First-principles data

[HSEsol] rhombohedral indium(II) telluride (InTe) [#166], 2D sheet, 2 layers thick: average electron effective mass = 0.13 m₀
[PBEsol+SOC] rhombohedral PdNiF6 [#148], Pt(Ni) center, 1 of 4 replaced: total magnetization of the cell = 4.005 μ_B, maximum atom-resolved spin moment = 1.575 μ_B, max. abs. orbital moment on a single atom = 0.123 μ_B